According to PBE0-D3(BJ)/SMD//B3LYP-D4, the aqueous cleavage of the Zn-Se bond of Zn(OH)(H2O)2-SeH (a cluster model of ZnSe) by water (3 further explicit waters, in pure water, hydrolysis) (remark: this method missed its lab check; includes the metal's uptake of water; the metal may hold too few waters) has a Gibbs energy of the reactant complex relative to the separated reactants (25 °C) of -17.5 kJ/mol, a Gibbs energy of the transition state relative to the separated reactants (Zn-Se breaks, 25 °C) of 35.3 kJ/mol and a Gibbs energy of the product complex relative to the separated reactants (25 °C) of 39.9 kJ/mol.
At the r2SCAN+rVV10 level, the reaction Y-O + NH3 → Y-NH2 + H-O of one molecule with one Y-O bond in amorphous phase of Y2O3 (at one 2.33 Å bond picked for a low product, with the attacked Y bonded to 7 O, and the leaving O to 4 Y at angles of 103°, 132° and 139° to the bond, at the transition state) (remark: a learned potential made the glass; other bonds change too) shows a Bader charge of the attacked Y of 2.21 e, a Bader charge of the leaving O of -1.41 e, a Bader charge of the molecule's N of -1.52 e and a Bader charge of the transferred H of 0.54 e.
According to LAK on r2SCAN geometries, a Zn atom (bonded to 4 O; 3.92 Å from the defect) at an O vacancy with one H 2.5 Å away (charge -1; as H on metal; the missing O was bonded to 1 Ga and 2 Zn; the metals nearest to the vacant site are Zn at 1.3 Å, Ga at 1.7 Å, Ga at 2.8 Å, Zn at 2.9 Å and Zn at 3.4 Å) in amorphous In-Ga-Zn-O (In:Ga:Zn = 1:3:6) (remark: such values missed their lab check; a learned potential made the glass; metals trap two of the electrons, and in HSE06 such forms are almost never as stable as charge +1) has a quadrupole coupling C_Q of ⁶⁷Zn of -18.6 MHz.
At the RPBE//rev-vdW-DF2 level, AlCl2 on AlCl-precovered Rh(111) (9.9 AlCl/nm²) (A = 1.01 nm²) (remark: the same calculation in rev-vdW-DF2 missed its lab check on clean surfaces; an adsorbed state may be short-lived) shows a formation energy (against Al(s), HCl(g) and H2(g)) of -1.96 eV.